Q: What does r2SCAN on HSE06 geometries give for the beryllium-silicon pair (Be_B–Si_B) in hexagonal boron nitride (at the measured lattice, charge +1, spin 1/2, about C1 symmetry, nucleus: N with 3 B at 1.43 to 1.46 Å, 2.44 Å from the atom with the most spin) (remark: in a test radical the isotropic part was over 25% off the all-electron value)?
A: The isotropic part of the nitrogen-14 hyperfine tensor is 2.75 MHz and the ¹⁴N anisotropic hyperfine constant b (A∥ = a + 2b) is 2.56 MHz.

Q: What does r2SCAN on HSE06 geometries give for a rhenium atom occupying a silicon lattice site (Re_Si) in β-silicon nitride (charge 0, spin 1/2, about Cs symmetry, nucleus: N with 2 Si at 1.69 to 1.71 Å and 1 Re at 1.92 Å, 1.92 Å from the atom with the most spin, mean of 2 alike) (remark: in a test radical the isotropic part was over 25% off the all-electron value)?
A: The isotropic part of the nitrogen-14 hyperfine tensor is 3.42 MHz and the ¹⁴N anisotropic hyperfine constant b (A∥ = a + 2b) is 5.16 MHz.

Task: estimate the PBEsol on HSE06 geometries result for an antimony atom occupying a nitrogen lattice site (Sb_N) in aluminum nitride (charge +2, spin 1, about Cs symmetry, nucleus: N with 4 Al at 1.87 to 1.90 Å, 3.04 Å from the atom with the most spin).
Answer: isotropic part of the nitrogen-14 hyperfine tensor 3.59 MHz, ¹⁴N anisotropic hyperfine constant b (A∥ = a + 2b) 1.74 MHz, ¹⁴N nuclear quadrupole coupling constant 0.41 MHz and spin-up minus spin-down electron count in the atom's Voronoi cell 0.069 electrons

Task: estimate the PBEsol on HSE06 geometries result for a calcium atom occupying a gallium lattice site (Ca_Ga) in gallium nitride (charge 0, spin 1/2, about Cs symmetry, nucleus: N with 3 Ga at 1.96 to 1.98 Å and 1 Ca at 2.26 Å, with the most spin).
Answer: isotropic part of the nitrogen-14 hyperfine tensor 12.5 MHz, ¹⁴N anisotropic hyperfine constant b (A∥ = a + 2b) 18.0 MHz, ¹⁴N nuclear quadrupole coupling constant 0.41 MHz and spin-up minus spin-down electron count in the atom's Voronoi cell 0.391 electrons

Task: estimate the HSE06 result for the boron-phosphorus pair (B_Si–P_Si) in sinoite (disilicon dinitride oxide) (charge +1, spin 1/2, about C1 symmetry, nucleus: N with 3 Si at 1.70 to 1.75 Å, 2.74 Å from the atom with the most spin) (remark: not fully relaxed).
Answer: isotropic part of the nitrogen-14 hyperfine tensor 4.56 MHz, ¹⁴N anisotropic hyperfine constant b (A∥ = a + 2b) 2.42 MHz, ¹⁴N nuclear quadrupole coupling constant -2.09 MHz, η_EFG 0.14, spin-up minus spin-down electron count in the atom's Voronoi cell 0.042 electrons and PAW-sphere s spin population of the atom 0.002 electrons

Task: estimate the r2SCAN on HSE06 geometries result for the fluorine-nitrogen pair (F_O–N_O) in zirconium silicate (I41/amd) (charge -1, spin 1/2, about Cs symmetry, nucleus: N with 1 Si at 1.63 Å and 2 Zr at 2.06 to 2.15 Å, part of the defect, 4.63 Å from the atom with the most spin) (remark: this charge is never the stable one; in a test radical the isotropic part was over 25% off the all-electron value).
Answer: isotropic part of the nitrogen-14 hyperfine tensor -0.05 MHz and ¹⁴N anisotropic hyperfine constant b (A∥ = a + 2b) 0.04 MHz